Hf5Al2C3 (R-3m, rhombohedral), point defect Ta_Hf (site 1 of 3), with 6.67% tantalum
functional: PW91
density of states within about 0.4 eV of the Fermi level: 0.282 states/eV per atom

CoNiAl2 (Pmma, orthorhombic), point defect Co_Ni^{0}, supercell size: 32 atoms
functional: GGA-PBE
density of states within about 0.4 eV of the Fermi level: 0.538 states/eV per atom
spin polarisation near the Fermi level: 1.16 %
net spin moment of the cell: 1.72 μB
largest spin moment on one atom: 0.504 μB

Ba2Mg3Hf2Co2 (P2/m, monoclinic)
functional: r²SCAN
density of states within about 0.4 eV of the Fermi level: 0.767 states/eV per atom

CaCu2O3 (Pmmn, orthorhombic)
functional: GGA-PBE
density of states within about 0.4 eV of the Fermi level: 0.296 states/eV per atom

WRuN (P4/nmm, tetragonal)
functional: revTPSS
density of states within about 0.4 eV of the Fermi level: 0.656 states/eV per atom

NbW3S8 (Pmm2), neutral Li interstitial, 24-atom cell
functional: LDA
density of states within about 0.4 eV of the Fermi level: 0.133 states/eV per atom

LaIrSi3 (I4mm, tetragonal), point defect Va_La^{0}, supercell size: 25 atoms
functional: GGA-PBEsol
density of states within about 0.4 eV of the Fermi level: 0.335 states/eV per atom

C15 ZrV2, point defect Sc_Zr, site fraction 1/8
functional: vdW-DF-C09
density of states within about 0.4 eV of the Fermi level: 1.925 states/eV per atom

ScMnSi (P-62m, hexagonal)
functional: GGA-PBEsol
density of states within about 0.4 eV of the Fermi level: 0.628 states/eV per atom
spin polarisation near the Fermi level: -25.26 %
largest spin moment on one atom: 2.126 μB

AuCuSnBi (Pmm2, orthorhombic)
functional: GGA-PBE
density of states within about 0.4 eV of the Fermi level: 0.408 states/eV per atom

SbO (Pm-3m)
functional: GGA-PBEsol
density of states within about 0.4 eV of the Fermi level: 0.237 states/eV per atom

Ba3N (P6_3/mcm, hexagonal)
functional: GGA-PBE
density of states within about 0.4 eV of the Fermi level: 0.874 states/eV per atom

MoSiC2 (P-4m2, tetragonal), point defect B_C, with 25% boron
functional: GGA-PBEsol
density of states within about 0.4 eV of the Fermi level: 0.571 states/eV per atom

WMo2 (C2/m, monoclinic), point defect Pb_Mo (next to 4 Mo and 4 W), with 4.17% lead
functional: r²SCAN
density of states within about 0.4 eV of the Fermi level: 0.497 states/eV per atom

NbWSe2Te2 (P3m1, trigonal)
functional: optB88-vdW
density of states within about 0.4 eV of the Fermi level: 0.456 states/eV per atom

Hf3Zr4C2N5 (I4mm, tetragonal)
functional: GGA-PBEsol
density of states within about 0.4 eV of the Fermi level: 0.264 states/eV per atom

ZrTa4C5 (R-3m, rhombohedral), point defect W_Ta (site 2 of 2), with 8.33% tungsten
functional: GGA-PBE
density of states within about 0.4 eV of the Fermi level: 0.310 states/eV per atom

SnGeSi (P-3m1, trigonal), point defect P_Si, site fraction 1/8
functional: r²SCAN
density of states within about 0.4 eV of the Fermi level: 0.123 states/eV per atom

MoTaS4 (P-6m2, hexagonal), point defect H_i^{0}, supercell size: 24 atoms
functional: optB88-vdW
density of states within about 0.4 eV of the Fermi level: 0.249 states/eV per atom

IrPtRh4Co6 (P1, triclinic)
functional: GGA-PBEsol
density of states within about 0.4 eV of the Fermi level: 1.269 states/eV per atom
spin polarisation near the Fermi level: -5.91 %
largest spin moment on one atom: 1.869 μB
energy of mixing from IrRh2Co3 and PtRh2Co3 in the Cm structure: 4.027 meV/atom

Ga3Ge2 (R-3m), neutral Ge-on-Ga antisite (next to 9 Ga and 3 Ge), 35-atom cell
functional: GGA-PBEsol
density of states within about 0.4 eV of the Fermi level: 0.441 states/eV per atom

HfTi2N3 (P2/m, monoclinic), point defect C_N (site 2 of 4), with 16.7% carbon
functional: GGA-PBEsol
density of states within about 0.4 eV of the Fermi level: 0.390 states/eV per atom

HfZrN2 (P-3m1, trigonal), point defect Ta_Hf (site 1 of 2), with 16.7% tantalum
functional: GGA-PBEsol
density of states within about 0.4 eV of the Fermi level: 0.329 states/eV per atom

HfZr2N3 (P-6m2, hexagonal)
functional: r²SCAN
density of states within about 0.4 eV of the Fermi level: 0.238 states/eV per atom

Pt6Au5Zn (P-6m2, hexagonal), point defect Ag_Au (site 2 of 3), with 20% silver
functional: GGA-PBEsol
density of states within about 0.4 eV of the Fermi level: 0.499 states/eV per atom

Pt4Bi7Sb (R3, rhombohedral)
functional: vdW-DF-cx
density of states within about 0.4 eV of the Fermi level: 0.355 states/eV per atom

TaNbC2 (R-3m)
functional: r²SCAN
density of states within about 0.4 eV of the Fermi level: 0.329 states/eV per atom

Nb2WMoS8 (Pmm2, orthorhombic)
functional: LDA
density of states within about 0.4 eV of the Fermi level: 0.516 states/eV per atom

PbGe (F-43m), Bi substituting for Pb, 6.25% Bi
functional: GGA-PBE
density of states within about 0.4 eV of the Fermi level: 0.209 states/eV per atom

A15 Cr3Si, point defect Zn_Si, with 25% zinc
functional: GGA-PBEsol
density of states within about 0.4 eV of the Fermi level: 0.669 states/eV per atom

NbZrCN (P3m1, trigonal)
functional: GGA-PBEsol
density of states within about 0.4 eV of the Fermi level: 0.235 states/eV per atom

PdNb2SeS5, two-dimensional (2D) nanosheet
functional: GGA-PBEsol
density of states within about 0.4 eV of the Fermi level: 0.196 states/eV per atom
energy of mixing from PdNb2S6 and PdNb2Se6 as such sheets: 4.148 meV/atom